{"formula": "reactant complex of the gas-phase ligand exchange Nb((CH3)3CN)(N(CH3)2)3 + AlH(CH3)2 → NbH((CH3)3CN)(N(CH3)2)2 + Al(N(CH3)2)(CH3)2", "case": "total electron spin 0", "xc": "ωB97X-D3(BJ)", "Nb–N distance (bond broken in the reaction) [angstrom]": 1.96, "Mayer bond order for the niobium–nitrogen bond that undergoes cleavage in the reaction": 1.06, "Al–H distance (bond broken in the reaction) [angstrom]": 1.69, "Mayer bond order for the aluminum–hydrogen bond that undergoes cleavage in the reaction": 0.56, "Nb-H bond distance (bond that forms during the reaction) [angstrom]": 2.08, "niobium-hydrogen bond order from Mayer analysis for the bond that the reaction forms": 0.37}